Simulation summary

Task: estimate the r2SCAN result for a neutral Sn_i center in SnTe4Y5 (I4/m) (supercell of 30 atoms).
Answer: largest displacement of a host atom 2.868 Å

Q: What does PBEsol give for a neutral Li_i center in AmClO (P4/nmm) (supercell of 24 atoms)?
A: The largest displacement of a host atom is 0.077 Å.

Q: What does r2SCAN give for a neutral H_i center in FeMnNi2 (P4/mmm) (supercell of 32 atoms)?
A: The largest displacement of a host atom is 0.100 Å.

Task: estimate the PBEsol result for a neutral In interstitial in In6NP3As2 (Pm) (24-atom cell).
Answer: largest displacement of a host atom 0.911 Å

Task: estimate the PBEsol result for a neutral V_Hf center (15-fold site) in Hf5MnSb2 (C2/c) (supercell of 32 atoms).
Answer: largest displacement of a host atom 0.155 Å

Q: What does rev-vdW-DF2 give for a neutral Bi interstitial in demicheleite-(Cl) (BiSCl) (Pnma) (24-atom cell)?
A: The largest displacement of a host atom is 1.642 Å.

Task: estimate the r2SCAN result for a neutral Li interstitial in α-OsP4 (P21/c) (30-atom cell).
Answer: largest displacement of a host atom 0.263 Å

Q: What does r2SCAN give for a neutral H_i center in Cl6CoLiRb2 (P-3m1) (supercell of 30 atoms)?
A: The largest displacement of a host atom is 0.516 Å.